DFT results

Formula; Space group; Functional; Remark; Result
monoclinic CrP2O7; C2/c, monoclinic; r²SCAN+U; -; E_f -2.28 eV per atom
monoclinic PtSiBi; C2/m, monoclinic; r²SCAN; -; "ω_p 4.80 eV; √⟨v_F²⟩ 7.89 ×10⁵ m/s; ρ_0λ product 17.6 ×10⁻¹⁶ Ω m²; minimum plasma frequency 4.11 eV; ħω_p (max) 5.76 eV; resistivity scaling figure of merit ρλ for the best axis 12.1 ×10⁻¹⁶ Ω m²"
CaSnGeO5; C2/c; r²SCAN; -; "electron effective mass m_n* (density of states) 0.36 mₑ; conduction-band effective DOS at 300 K 5.4e+18 cm^-3; energy separation between the two lowest conduction bands 2.66 eV; hole effective mass 3.7 mₑ; density-of-states mass m_d* for holes 8.5 mₑ; effective DOS N_v (T = 300 K) 6.2e+20 cm^-3"
Ba2Pt4In3; Cmce; r²SCAN; -; "hyperbolic spectral bandwidth Δ(ħω) 0.00 eV; average imaginary part of the interband relative permittivity (800–2500 nm) 43"
orthorhombic Ti2RuPt; Cmcm, orthorhombic; r²SCAN; -; "mean Bader effective charge Q_B of Ti 1.50 e; mean Bader effective charge Q_B of Ru -1.11 e; mean Bader effective charge Q_B of Pt -1.89 e"
trigonal HfZrSnC; P-3m1, trigonal; r²SCAN; -; "Re(ε) at 633 nm 3.4; ε_2 at 633 nm 16"
tetragonal ScMgSi; I4/mmm, tetragonal; r²SCAN; -; electron population outside the atomic regions per formula unit 0.33
Sc3Pt4Sn4; Immm; r²SCAN; -; "ε_2 at 0.5 eV excluding the intraband (Drude) term 27; ε_2 at 0.75 eV excluding the intraband (Drude) term 22; ε_2 at 1 eV excluding the intraband (Drude) term 15; ε_2 at 1.25 eV excluding the intraband (Drude) term 22; ε_2 at 1.5 eV excluding the intraband (Drude) term 27; ε_2 at 2 eV excluding the intraband (Drude) term 19"
Ge2Te2S; Cmc21; HSE06; -; calculated bandgap energy 0.00 eV
orthorhombic Sr2AuSi; Amm2, orthorhombic; r²SCAN; -; "first-neighbor distance r(Au–Si) 2.51 angstrom; first-neighbor distance r(Sr–Si) 3.18 angstrom; first-neighbor distance r(Sr–Au) 3.19 angstrom"
BaBi2Ta2O9; Cmc21; r²SCAN; -; "electron effective mass m_n* (density of states) 1.1 mₑ; conduction-band effective DOS at 300 K 3e+19 cm^-3; energy separation between the two lowest conduction bands 0.07 eV; hole effective mass 3.7 mₑ; density-of-states mass m_d* for holes 5.6 mₑ; effective DOS N_v (T = 300 K) 3.4e+20 cm^-3"
rhombohedral Fe3Al13; R3c, rhombohedral; r²SCAN; -; "ω_p 1.94 eV; √⟨v_F²⟩ 2.17 ×10⁵ m/s; ρ_0λ product 32.7 ×10⁻¹⁶ Ω m²; minimum plasma frequency 1.67 eV; ħω_p (max) 2.40 eV; resistivity scaling figure of merit ρλ for the best axis 22.2 ×10⁻¹⁶ Ω m²"
monoclinic LaY2ScBi4; P2/m, monoclinic; r²SCAN+rVV10; -; "unscreened plasma energy of the conduction electrons 1.89 eV; energy of the lowest-lying plasmon 13.66 eV; α_s (opaque sample) 57 %; light transmittance τ_v of a 10 nm layer 31 %; hyperbolic spectral bandwidth Δ(ħω) 0.00 eV; average imaginary part of the interband relative permittivity (800–2500 nm) 11"
hexagonal Sc6Bi2As; P-62m, hexagonal; r²SCAN; -; DOS at E_F with SOC 0.56 per eV per atom
tetragonal HfSnO4; I4_1/a, tetragonal; r²SCAN; -; "hole effective mass in the ab plane 4.8 mₑ; effective mass of holes in the c direction 2.3 mₑ"
orthorhombic Zr3Ir2PdZnAl2; Amm2, orthorhombic; r²SCAN; -; "V_zz at the Pd nucleus 7.39 ×10²¹ V/m²; Pd quadrupolar asymmetry parameter η_Q 0.35; Pd quadrupolar coupling constant C_Q (absolute value) 118 MHz; highest ν_NQR(Pd) 34.6 MHz; V_zz at the Zn nucleus 2.72 ×10²¹ V/m²; Zn quadrupolar asymmetry parameter η_Q 0.27"
AlSb2Se2Cl4; P-1; r²SCAN+rVV10; -; "n(Cl 3p) per atom summed over filled states 5.5; band center ε_3p − E_VBM of occupied Cl states -3.35 eV"
cubic MgRh2Sn; Fm-3m, cubic; r²SCAN; -; "shear modulus G 65.9 GPa; Young's modulus 175 GPa; Poisson's ratio ν 0.32; mass per unit volume 9.34 g/cm3; inverse volume compressibility 166 GPa; universal elastic anisotropy index 1.2"
tetragonal CsFeF4; P4/nmm, tetragonal; r²SCAN+U; -; electron mass m* in the basal (ab) plane 45 mₑ
tetragonal Mg2Rh4SnGe; P4/mmm, tetragonal; r²SCAN; metallic, and in good metals electrons carry most of the heat; "K/μ 2.94; longitudinal speed of sound 5.23 km s⁻¹; v_t 2.53 km s⁻¹; Debye velocity 2.85 km s⁻¹; Debye temperature θ_D 346 K; glass limit of κ_lat 0.96 W m⁻¹ K⁻¹"
tetragonal CuAg2Zn5; I4/mmm, tetragonal; r²SCAN; -; "L* (CIELAB colour) 85; a* (CIELAB colour) 3; CIELAB b* (+ yellow, − blue) 1; CIE 1976 a,b chroma 3"
CsK2InCl4; P2/m; r²SCAN+rVV10 shifted to the HSE06 gap; -; "direct absorption onset at α = 1 μm⁻¹ 4.41 eV; calculated onset energy in excess of the band gap E_g 0.15 eV; direct absorption onset at α = 10 μm⁻¹ 4.59 eV; optical absorption coefficient for vertical transitions at a wavelength of 589 nm 0.00 per μm; ideal PCE at 0.5 μm absorber thickness (direct transitions only) 0.0 %"
orthorhombic C14H18N3OP; Cmc2_1, orthorhombic; r²SCAN+rVV10; -; valence-band separation E_v1 − E_v2 0.00 eV
tetragonal Ca2MgPt4Sn3; P-4m2, tetragonal; r²SCAN; -; "first-neighbor distance r(Pt–Sn) 2.60 angstrom; first-neighbor distance r(Mg–Pt) 2.68 angstrom; first-neighbor distance r(Ca–Sn) 3.37 angstrom"